Simulation summary

monoclinic O₂Zr, zirconium-site osmium, charge -3, spin 1/2, about C1 symmetry, nucleus: Zr with 7 O at 2.10 to 2.25 Å, 2.9 Å from the atom with the most spin by r²SCAN on HSE06 geometries (remark: hardly checked against measurements for such a metal; this charge is never the stable one; the isotropic part is numerically unsure by about 3 MHz; the isotropic part lacks core polarization; in a test radical the isotropic part was over 25% off the all-electron value) → isotropic ⁹¹Zr hyperfine coupling a -2.11 MHz